Simulation summary

Within r2SCAN+rVV10 shifted to the HSE06 gap, C13H13N3OS [P21] is found to have a refractive index at 589 nm (nearly perpendicular to the bc plane) of 1.72, a refractive index at 589 nm (along b) of 2.16 and a refractive index at 589 nm (at 4° from c) of 2.47.
trigonal TlSrIO₆ [P-31c, trigonal] was studied in r2SCAN shifted to the HSE06 gap, where its refractive index at 589 nm (across c) equals 1.95 and its refractive index at 589 nm (along c) equals 1.85.
Within r2SCAN shifted to the HSE06 gap, triclinic K₉Eu₃Si₁₂O₃₂F₂ [P-1, triclinic] is found to have a refractive index at 589 nm (at 41° from c) of 1.51, a refractive index at 589 nm (at 45° from b) of 1.52 and a refractive index at 589 nm (at 6° from a) of 1.53.
trigonal BaInVF₆ [P3m1, trigonal] was studied in r2SCAN+U shifted to the HSE06 gap, where its refractive index at 589 nm (across c) equals 1.76 and its refractive index at 589 nm (along c) equals 1.72.
RbTl2TmCl6 [R-3] was studied in r2SCAN+rVV10 shifted to the HSE06 gap, where its refractive index at 589 nm (across c) equals 1.83 and its refractive index at 589 nm (along c) equals 1.82.
Within r2SCAN shifted to the HSE06 gap, orthorhombic In₃AlF₆ [Fmmm, orthorhombic] is found to have a refractive index at 589 nm (along a) of 3.74, a refractive index at 589 nm (along b) of 2.08 and a refractive index at 589 nm (along c) of 2.23.
Na4UMo4O16 [I41/a] was studied in r2SCAN+U shifted to the HSE06 gap, where its refractive index at 589 nm (across c) equals 1.94 and its refractive index at 589 nm (along c) equals 1.93.
monoclinic Li₂Cu₂TeO₆ [C2/m, monoclinic] was studied in r2SCAN shifted to the HSE06 gap, where its refractive index at 589 nm (along c) equals 1.80, its refractive index at 589 nm (perpendicular to the bc plane) equals 1.91 and its refractive index at 589 nm (along b) equals 2.13.
monoclinic Ca₂Ru₃O₈ [C2/m, monoclinic] was studied in r2SCAN shifted to the HSE06 gap, where its refractive index at 589 nm (perpendicular to the bc plane) equals 2.25, its refractive index at 589 nm (along b) equals 3.50 and its refractive index at 589 nm (along c) equals 5.95.
trigonal SrMg₂Bi₂ [P-3m1, trigonal] was studied in r2SCAN+rVV10 shifted to the HSE06 gap, where its refractive index at 589 nm (across c) equals 4.09 and its refractive index at 589 nm (along c) equals 4.11.
Within r2SCAN shifted to the HSE06 gap, tetragonal Rb₂TaOF₅ [I4mm, tetragonal] is found to have a refractive index at 589 nm (across c) of 1.48 and a refractive index at 589 nm (along c) of 1.57.
Within r2SCAN+rVV10 shifted to the HSE06 gap, tetragonal ZnGaAlTe₄ [I-4, tetragonal] is found to have a refractive index at 589 nm (across c) of 3.25 and a refractive index at 589 nm (along c) of 3.31.